* Ta₃Nb₅ (P4/mmm, tetragonal), neutral vacancy on the niobium sublattice (VNb) (site 3 of 3), 32-atom supercell, Nb-rich conditions: DFT (PBEsol) energy of formation 3.03 eV